Calculated properties

the reaction 13/3 AlH3(N(CH3)3)(g) + TiBr4(g) → Al3Ti(s) + 4/3 AlBr3(g) + 13/3 N(CH3)3(g) + 13/2 H2(g); ωB97M(2) with measured sublimation enthalpies and rev-vdW-DF2's formation energy of the solid (remark: the same calculation in ωB97M-V missed its lab check); ΔrH(298 K): -0.69 eV
the reaction 3 Rh(acac)(CO)2(g) + 8 SiH2I2(g) → Rh3Si4(s) + 4 SiI4(g) + 3 CH3CCH(g) + 3 CH2CO(g) + 6 CO(g) + 13/2 H2(g) + 3 H2O(g), acac: acetylacetonate; CCSD(T) with measured sublimation enthalpies and rev-vdW-DF2's formation energy of the solid; ΔrH(298 K): 3.97 eV
the reaction Mo(C6H6)2(g) + 12 HCOOH(g) → Mo(s) + 24 CO(g) + 18 H2(g); ωB97M-V with measured sublimation enthalpies (remark: this method missed its lab check); ΔrH(298 K): 16.93 eV
reaction MoOCl4(g) + 5 SiH3N(CH3)2(g) → MoSi2(s) + 5 CH3NCH2(g) + 2 SiCl2(g) + SiO(g) + 10 H2(g); ωB97M-V with measured sublimation enthalpies and rev-vdW-DF2's formation energy of the solid (remark: this method missed its lab check); ΔrH(298 K): 5.12 eV
reaction Rh(CH2CHCHCH2)Cp(g) + 5/11 (CH3)3CNH2(g) → Rh(s) + 57/22 CH2CHCHCH2(g) + 5/11 HCN(g); ωB97M-V with measured sublimation enthalpies (remark: this method missed its lab check); ΔrH(298 K): 1.29 eV
reaction RhH(PF3)4(g) + SiH3N(CH3)2(g) → RhSi(s) + 4 PF3(g) + CH3NCH2(g) + 5/2 H2(g); ωB97M(2) with measured sublimation enthalpies and rev-vdW-DF2's formation energy of the solid (remark: the same calculation in ωB97M-V missed its lab check); ΔrH(298 K): 1.75 eV
reaction Ru(CH2CHCH2)2(cod)(g) + 39 O3(g) → Ru(s) + 14 CO2(g) + 39 O2(g) + 11 H2O(g), cod: 1,5-cyclooctadiene; CCSD(T) with measured sublimation enthalpies; ΔrH(298 K): -145.23 eV
reaction TaCp(CO)4(g) + 3 AlH3(N(CH3)3)(g) → Al3Ta(s) + CpH(g) + 3 N(CH3)3(g) + 4 CO(g) + 4 H2(g); CCSD(T) with measured sublimation enthalpies and rev-vdW-DF2's formation energy of the solid; ΔrH(298 K): 1.49 eV
reaction Ir(acac)(CO)2(g) + 10 H2O(g) → Ir(s) + 7 CO2(g) + 27/2 H2(g), acac: acetylacetonate; ωB97M(2) with measured sublimation enthalpies (remark: the same calculation in ωB97M-V missed its lab check); ΔrH(298 K): 3.96 eV
the reaction 2 CoH(PF3)4(g) + 9 Al(CH3)3(g) + 7/2 H2(g) → Co2Al9(s) + 8 PF3(g) + 18 CH3(g) + 9 CH4(g); ωB97M(2) with measured sublimation enthalpies and rev-vdW-DF2's formation energy of the solid (remark: the same calculation in ωB97M-V missed its lab check); ΔrH(298 K): 31.01 eV
reaction 2/3 Ru3(CO)12(g) + 6 SiH2I2(g) → Ru2Si3(s) + 3 SiI4(g) + 8 CO(g) + 6 H2(g); ωB97M-V with measured sublimation enthalpies and rev-vdW-DF2's formation energy of the solid (remark: this method missed its lab check); ΔrH(298 K): -0.51 eV
reaction Ru(EtCp)2(g) + Al(CH3)3(g) → RuAl(s) + 17/7 cyclo[C(CHCH3)CHCHCHCH](g) + 53/14 H2(g); CCSD(T) with measured sublimation enthalpies and rev-vdW-DF2's formation energy of the solid; ΔrH(298 K): 2.94 eV
reaction NiCp2(g) + 4 SiH2I2(g) → NiSi2(s) + 2 CpH(g) + 2 SiI4(g) + 3 H2(g); ωB97M-V with measured sublimation enthalpies and rev-vdW-DF2's formation energy of the solid (remark: this method missed its lab check); ΔrH(298 K): -2.00 eV
reaction NbH3Cp2(g) + 4/3 Si3H8(g) → NbSi2(s) + 2 cyclo[CH(SiH3)CHCHCHCH](g) + 23/6 H2(g); ωB97M(2) with measured sublimation enthalpies and rev-vdW-DF2's formation energy of the solid (remark: the same calculation in ωB97M-V missed its lab check); ΔrH(298 K): -1.30 eV
the reaction Al(CH3CH(CH2)CH3)3(g) + IrH(PF3)4(g) → IrAl(s) + 3 CH3C(CH2)CH3(g) + 4 PF3(g) + 2 H2(g); CCSD(T) with measured sublimation enthalpies and rev-vdW-DF2's formation energy of the solid; ΔrH(298 K): 2.62 eV
reaction 2 Al(CH3)2Cl(g) + 1/2 [CoCl2]2(g) + H2(g) → Co(s) + 2 Al(CH3)Cl2(g) + 2 CH4(g); ωB97M-V with measured sublimation enthalpies (remark: this method missed its lab check); ΔrH(298 K): -3.49 eV
reaction Ru(C6H6)(chd)(g) + 1/3 Si3H8(g) → RuSi(s) + 2 C6H6(g) + 7/3 H2(g), chd: 1,3-cyclohexadiene; ωB97M(2) with measured sublimation enthalpies and rev-vdW-DF2's formation energy of the solid (remark: the same calculation in ωB97M-V missed its lab check); ΔrH(298 K): -1.97 eV
reaction Ti(CH3)Cl3(g) + 7/2 SiH3N(CH3)2(g) → TiSi2(s) + 7/2 CH3NCH2(g) + 3/2 SiCl2(g) + 13/2 H2(g) + CH4(g); ωB97M(2) with measured sublimation enthalpies and rev-vdW-DF2's formation energy of the solid (remark: the same calculation in ωB97M-V missed its lab check); ΔrH(298 K): 5.24 eV
reaction 4/3 Al(N(CH3)2)3(g) + 1/2 [RhCl(CO)2]2(g) → RhAl(s) + 1/3 AlCl3(g) + 4 CH3NCH2(g) + 2 CO(g) + 2 H2(g); CCSD(T) with measured sublimation enthalpies and rev-vdW-DF2's formation energy of the solid; ΔrH(298 K): 3.14 eV
reaction 3 MoI4(g) + 7 SiHCl3(g) + H2(g) → Mo3Si(s) + 6 SiCl2I2(g) + 9 HCl(g); CCSD(T) with measured sublimation enthalpies and rev-vdW-DF2's formation energy of the solid; ΔrH(298 K): -1.31 eV
the reaction Ni(CH2CHCH2)2(g) + 3 Al(CH3)3(g) → NiAl3(s) + 15/2 C2H2(g) + 11 H2(g); ωB97M-V with measured sublimation enthalpies and rev-vdW-DF2's formation energy of the solid (remark: this method missed its lab check); ΔrH(298 K): 16.64 eV
the reaction NiCp2(g) + 3 SiH2Cl2(g) → NiSi(s) + 2 SiCl2(g) + 5 C2H2(g) + 2 H2(g) + 2 HCl(g); CCSD(T) with measured sublimation enthalpies and rev-vdW-DF2's formation energy of the solid; ΔrH(298 K): 12.36 eV
reaction Sc(acac)3(g) + 3 [AlI3]2(g) + 6 H2(g) → Al3Sc(s) + 3 Al(acac)I2(g) + 12 HI(g), acac: acetylacetonate; ωB97M(2) with measured sublimation enthalpies and rev-vdW-DF2's formation energy of the solid (remark: the same calculation in ωB97M-V missed its lab check); ΔrH(298 K): 12.20 eV
reaction 3 Ir(Me-amd)(CO)2(g) + 10 SiH2I2(g) → Ir3Si5(s) + 5 SiI4(g) + 3 CH3CHNCH3(g) + 3 CH2NH(g) + 6 CO(g) + 17/2 H2(g), Me-amd: N,N'-dimethylacetamidinate; ωB97M(2) with measured sublimation enthalpies and rev-vdW-DF2's formation energy of the solid (remark: the same calculation in ωB97M-V missed its lab check); ΔrH(298 K): 1.07 eV